DFT results

With hybrid DFT (HSE06), we obtain for C on As's site next to Ga on As's site in zinc-blende GaAs in F-43m (charge 0, spin 1/2, about Cs symmetry, nucleus: Ga with 3 As at 2.41 to 2.48 Å and 1 Ga at 2.52 Å, 2.52 Å from the atom with the most spin, mean of 2 alike) (remark: probably depends on the cell's size; the isotropic part lacks core polarization) a gallium-69 hyperfine parameter along the principal axis of weakest coupling of 117 MHz, a ⁶⁹Ga A-tensor eigenvalue of intermediate magnitude of 120 MHz and a ⁶⁹Ga A-tensor eigenvalue of largest magnitude of 252 MHz.
With HSE06 on r2SCAN geometries, we obtain for an O atom (bonded to 1 Ga and 3 Zn; 3.03 Å from the defect) at interstitial H (charge -1; as H on metal; nearest metals Zn at 1.6 Å, In at 2.2 Å, Zn at 2.6 Å, Ga at 2.7 Å and Ga at 3.1 Å) in non-crystalline In–Ga–Zn oxide with [In]:[Ga]:[Zn] = 1:3:6 (remark: such values missed their lab check; a learned potential made the glass; usually not the lowest form at this charge; includes a lasting rearrangement of the glass) an electric quadrupole coupling constant C_Q of the O-17 nucleus of 2.71 MHz.
Calculations on C_i in beta-Ga2O3 in C2/m (charge +4) with PBEsol (partly with r2SCAN force constants) + T-matrix (remark: not checked against measurements; the defect's scattering is probably a little low; a charged defect's resonance can depend on the cell's size; rough, as a distortion around the defect is nearly unstable) yield a lowest resonant phonon-scattering frequency, sharp or broad, from the scattering phase shifts of 1.1 THz.
Calculations on the intermediate in the aqueous cleavage of the Si-O bond of Si(OH)F2-OSiH3 (a cluster model of SiO2) by HF (4 further explicit waters, etchant at 1 mol/L, associative path; at this point: adduct) with ωB97M-V/SMD//B3LYP-D4 yield a Si–O(leaving group) Wiberg bond index of 0.66, a partial charge on the central Si from IAO population analysis of 2.00 e and a q_IAO(leaving O) of -1.01 e.
Calculations on the band of the O-H stretch of OH bonded to Si (one mode per cell) at the reacting site after the step O-H* + MoO2Cl2 → O-MoO2Cl* + HCl on OH-terminated Si(111) (one OH per surface Si atom) (1.2 nm² cell) with DFT-PBEsol (remark: an idealized termination; the product may have lower forms) yield an average length of the stretching bonds of 0.977 Å.
With hybrid DFT (HSE06), we obtain for Ir_In in bixbyite In2O3 (charge +3, spin 3/2, on the In site with 6 O at a mean 2.18 Å, about S6 symmetry, nucleus: In with 6 O at 2.11 to 2.27 Å, 3.88 Å from the atom with the most spin, mean of 6 alike) (remark: the isotropic part lacks core polarization) an isotropic hyperfine coupling constant a_iso for ¹¹⁵In of -7.29 MHz and a ¹¹⁵In dipolar hyperfine coupling T (A∥ = A_iso + 2T) of 0.56 MHz.
Calculations on a free-standing [110] NW (diameter 0.58 nm) of AlNb3 in Pm-3n (11 atoms per repeat, as Al3Nb8) with RPBE on rescaled r2SCAN geometries (remark: not checked against measurements; partly reconstructed from the ideal cut) yield an energy per atom relative to the bulk crystal at 0 K (excess atoms referenced to Al metal) of 1.508 eV atom⁻¹ and a 0 K surface excess energy per nominal area with a metallic Al reservoir for off-stoichiometric atoms of 1.96 J/m2.
Calculations on one nickel atom incorporated substitutionally on the tantalum sublattice 3.3 Å beneath the epsilon-TaN(10-11) surface terminated by nitrogen with RPBE on rescaled rev-vdW-DF2 geometries (remark: the same calculation in rev-vdW-DF2 missed its lab check on pure metals) yield an energy of substituting an atom from ferromagnetic solid nickel for tantalum, with the removed atom going to solid tantalum of 2.99 eV.
With HSE06 on r2SCAN geometries, we obtain for a primary N recoil in Si2N2O (sinoite structure, axes c < b < a, bonded to 3 Si, 200-atom cell at 0 K, kicked along [0.24 -0.08 -1], 35° from pointing at a bonded neighbour, on a line that passes 1.0 Å from the Si atom 1.4 Å ahead, one trajectory after a recoil of 20.6 eV) (remark: not checked against measurements) a stored defect energy after relaxation of 2.34 eV.
With r2SCAN ΔSCF on r2SCAN+rVV10 geometries, we obtain for a C atom (in C9H17N2O3Zr; bonded to H, 2 C and Zr; C-C 1.38 to 1.42 Å, C-Zr 2.53 Å) of the adsorbed product of the step O-Zr(C5H5)(NMe2)2* + O3 → O-Zr(NMe2)2(C5H5O3)* (earlier: ZrCp(NMe2)3 binds at O-H and loses NMe2 as HNMe2) on α-cristobalite SiO2(101) slab with single (Q3) silanols at a coverage of 4.9 nm⁻² (coverage 0.61 per nm²) (remark: not checked against measurements; the product may have lower forms; less sure, as electrons probably drifted into a level that the hole pulls down) a core-level C 1s binding-energy shift relative to C bonded to H, 2 C and Zr in gaseous ZrCp(NMe2)3 of 1.20 eV and a final-state (screening) part of the C 1s shift (relative to C bonded to H, 2 C and Zr in gaseous ZrCp(NMe2)3) of -0.48 eV.
Calculations on one Au adatom at the triangular-microfaceted B step of the Zn(0001) surface with r2SCAN+rVV10 (remark: this method missed its lab check on metal adatoms; the adatom is metastable, as it's lower once it enters or rearranges the surface) yield an adsorption energy at the step foot, relative to the free atom (negative = bound) of -3.746 eV.
Calculations on aqueous [Co(NH2OH)3(H2O)3]²⁺ (octahedral, quartet, ligand bound by 1 O on N and 2 amine N, protonated at O on N ×2 and amine N; ligand, in any protonation state: hydroxylamine) with ωB97M-V/SMD//B3LYP-D4 with 12 explicit outer waters yield a summed IAO partial charge of the outer waters of 0.32 e.